Computed values

r²SCAN run on Ag2Cr2O7 [P-1], Mg substituting for Ag (5-fold site), 1 in 8 finished: net μ_spin per cell = 1 μ_B, maximum local spin moment = 0.713 μ_B
PBEsol+U run on Ni2GeO4 [Fd-3m], Pd substituting for Ni, 1 in 8 (remark: doubtful: the moment doesn't fit the electron count, so bands are partly filled on this k-mesh) finished: net μ_spin per cell = 12.11 μ_B, maximum local spin moment = 1.738 μ_B
GGA-PBEsol run on GaAlSe3, neutral vacant Al site (Va_Al) in a sheet, 60-atom supercell (remark: doubtful: the cell isn't fully relaxed) finished: net μ_spin per cell = 1.5 μ_B, maximum local spin moment = 0.305 μ_B
rVV10 run on monoclinic FeC6N6H8O2 [C2/m], S replacing N (S_N) (next to 2 C), substitution level 1/12 (remark: doubtful: the cell isn't fully relaxed) finished: net μ_spin per cell = 9 μ_B, maximum local spin moment = 3.566 μ_B